First-principles data

When Ca2Au3GaAl4 [P-4m2, #115] is calculated with r2SCAN, the hyperbolic bandwidth is 0.00 eV and the average imaginary part of the interband relative permittivity (800–2500 nm) is 31.
When Ca4PAt5 [C2/m, #12] is calculated with r²SCAN+rVV10, the heat of formation is -1.56 eV per atom.
We ran r2SCAN on LuMg3Rh4 [R-3m] and found that its ε2^inter(3 eV) is 8.8 and its ε2^inter(5 eV) is 6.8.
We ran r²SCAN+rVV10 on Nb2OF8 [P2/c, #13] and found that its heat of formation is -3.29 eV per atom.
When RbRh(PO4)2 [C2/m, #12] is calculated with HSE06, the largest absolute integrated magnetization in any Rh atomic sphere is 0.85 Bohr magnetons and the largest absolute integrated magnetization in any O atomic sphere is 0.10 Bohr magnetons.
We ran r²SCAN+rVV10 on C12H10MgO5S [C2/c, #15] and found that its conduction-band effective mass along the bc-plane normal is 1.7 m_e, its electron mass parallel to the b-axis is 5.6 m_e and its electron effective mass along [001] is 8.1 m_e.
When C26H20Mn2N4O12P2 [P-1, #2] is calculated with r²SCAN + spin-orbit coupling, the anisotropy constant K is 0.013 MJ/m³ and the E_MCA is 0.028 meV per magnetic atom.
When Y3Cu2Ag4 [C2/m] is calculated with r2SCAN (remark: metallic, and in good metals electrons carry most of the heat), the Pugh's ratio B/G is 4.72, the compressional wave velocity is 3.57 km s⁻¹, the S-wave velocity VS is 1.45 km s⁻¹, the vm is 1.64 km s⁻¹, the Debye temperature is 178 K and the amorphous limit of the lattice thermal conductivity is 0.48 W/m-K.